Computed values

Crystal  Symmetry  System  Method  Remark  Result
TiMoAl  P63/mmc  on the lattice of TiNbAl  DFT (PBEsol)  -  ρ_0λ along c 16.99 10⁻¹⁶ Ω m²
Ti₄N₃  Cmmm  -  DFT (r2SCAN)  -  a 5.956 angstrom; cell length b 8.405 angstrom; c-axis length 2.999 angstrom; density ρ 5.165 g/cm3; avg. NN distance r_NN 2.074 angstrom
α-PbO  -  -  optB88-vdW  without LO-TO splitting  highest phonon wavenumber at q = 0 (without LO–TO splitting) 393 cm⁻¹
ZrGa2-type TiAl₂  -  -3% biaxial strain in (100), no Poisson relaxation  MS-B86bl  -  density of states within about 0.2 eV of the Fermi energy 0.423 states/eV per atom; ΔE vs. the undeformed cell 27.27 meV per atom; average of the two in-plane principal stresses (tension taken as positive) -9.258 GPa
Hg₃Cd₂Se₅  R3m  -  optPBE-vdW  -  heat of formation -0.31 eV per atom
SnSTe  R3̄m  -  r²SCAN+D3(BJ)  -  heat of formation -0.27 eV per atom
La₂Cu₂GeSi  P4mm  -  PET-MAD-S 1.6 (machine-learned potential)  without LO-TO splitting  highest phonon wavenumber at q = 0 (without LO–TO splitting) 223 cm⁻¹
CdMg2Se3  Immm  -  vdW-DF2  -  heat of formation -1.07 eV per atom